Simulation summary

Compound, Case, Theory, Remark, log10[r_uptake(bare Si)/r_uptake(Si3N4)] at 400 °C, log10[r_uptake(bare Si)/r_uptake(Si3N4)] at 500 °C, log10[r_uptake(bare Si)/r_uptake(Si3N4)] at 600 °C
"bare Si(100), with buckled dimers (p(2×2)) versus amorphous Si3N4 with 4.3 NH2 and 4.3 NH per nm²", "initial uptake of SiHCl3 with no inhibitor, precursor at 10 Pa", transition-state theory on optB88-vdW//r2SCAN+rVV10 (no better than guessing on published processes), "r2SCAN+rVV10 missed its lab check on sticking probabilities; first steps on ideal surfaces, not a film's selectivity; one patch of a glass that a learned potential made; the slab has a lower form; this approach missed its lab check on selectivity; uptake on Si3N4 may be too low", 0.8, 0.8, 0.5